C4H4O2 [P-1], at 2 GPa; rVV10 (remark: without LO-TO splitting); top zone-centre optical mode: 3045 cm-1
orthorhombic ZnSiSbP [I2$_{1}$2$_{1}$2$_{1}$]; DFT-PBEsol (remark: without LO-TO splitting); top zone-centre optical mode: 422 cm-1
C2H6Zn [P21/c], at 2 GPa; HSE06+D3 (remark: without LO-TO splitting); top zone-centre optical mode: 3146 cm-1
orthorhombic intermetallic Mo$_{2}$Co$_{5}$Ir [Amm2]; SevenNet-l3i5 (machine-learned potential) (remark: without LO-TO splitting); top zone-centre optical mode: 285 cm-1
Ag2ZnSiSSe3 [Cm]; GAM (remark: without LO-TO splitting); top zone-centre optical mode: 455 cm-1
tetragonal intermetallic NbW$_{4}$Mo$_{5}$ [P4/mmm]; PET-OMat-S (machine-learned potential) (remark: without LO-TO splitting); top zone-centre optical mode: 263 cm-1
C12H12N2Po2 [P-1]; rVV10 (remark: without LO-TO splitting); top zone-centre optical mode: 3112 cm-1
rhombohedral In$_{4}$CdSb$_{4}$S [R3m]; PET-OMat-S (machine-learned potential) (remark: without LO-TO splitting); top zone-centre optical mode: 269 cm-1
Ca3TeO6 [R-3]; MACE-MPA-0 (machine-learned potential) (remark: without LO-TO splitting); top zone-centre optical mode: 684 cm-1
tetragonal intermetallic PtPd$_{2}$In [P4/mmm]; optB88-vdW (remark: without LO-TO splitting); top zone-centre optical mode: 182 cm-1
trigonal GaBP$_{2}$ [P3m1]; SevenNet-l3i5 (machine-learned potential) (remark: without LO-TO splitting); top zone-centre optical mode: 771 cm-1
monoclinic AuAs$_{3}$O$_{8}$ [C2/m]; MACE-MPA-0 (machine-learned potential) (remark: without LO-TO splitting); top zone-centre optical mode: 817 cm-1